| Crystal | Case | Functional | Remark | log10 uptake rate on Ru(0001) minus log10 uptake rate on Si2N2O at 150 °C | log10 uptake rate on Ru(0001) minus log10 uptake rate on Si2N2O at 250 °C | log10 uptake rate on Ru(0001) minus log10 uptake rate on Si2N2O at 350 °C |
|---|---|---|---|---|---|---|
| bare Ru(0001) versus amorphous Si2N2O with 1.7 NH2, 3.4 OH and 3.4 NH per nm² | initial uptake of bis(ethylcyclopentadienyl)ruthenium after the inhibitor aniline (100 Pa; a layer with a one-molecule gap in each cell wherever it stays), at 10 Pa precursor | transition-state theory on rev-vdW-DF2//r²SCAN+rVV10 (no better than guessing on published processes) | this method missed its lab check on sticking probabilities; first steps on ideal surfaces, not a film's selectivity; one patch of a glass that a learned potential made; the slab has a lower form; this approach missed its lab check on selectivity; uptake on Ru(0001) may be too high; uptake on Si2N2O may be too high | 23.8 | 19.1 | 16.1 |